Simulation summary

formula	symmetry	case	method	result
RhPtPd4 (001) surface	C2/m	film thickness 8.4 Å	r2SCAN+SOC	D(E) averaged from about 0.2 eV below to about 0.2 eV above EF 1.996 states/eV per atom
TaNb2Mo5 (100) surface	I4/mmm	film thickness 11.2 Å	DFT-LDA	D(E) averaged from about 0.2 eV below to about 0.2 eV above EF 0.756 states/eV per atom
Zr4CoPt	I422	-	DFT-LDA	D(E) averaged from about 0.2 eV below to about 0.2 eV above EF 1.331 states/eV per atom
La3Cu (100) surface	Pnma	film thickness 3.5 Å	BEEF-vdW	D(E) averaged from about 0.2 eV below to about 0.2 eV above EF 2.266 states/eV per atom
Ta2W3Mo2	R-3m	(0001) surface, 12.9 Å film	MS1	D(E) averaged from about 0.2 eV below to about 0.2 eV above EF 0.826 states/eV per atom
Y3PdIn2Al3 (10-10) surface	P-62m	film thickness 18.5 Å	HISS	D(E) averaged from about 0.2 eV below to about 0.2 eV above EF 0.377 states/eV per atom
MnFe2	Fmmm	(001) surface, 11.9 Å film	GGA-PBEsol	D(E) averaged from about 0.2 eV below to about 0.2 eV above EF 1.250 states/eV per atom; spin polarization around the Fermi energy 32.88 %; largest on-site spin moment 2.204 μB
MnCoGe (10-10) surface	P6_3/mmc	film thickness 3.5 Å	HISS	D(E) averaged from about 0.2 eV below to about 0.2 eV above EF 0.322 states/eV per atom; spin polarization around the Fermi energy 24.15 %; largest on-site spin moment 4.246 μB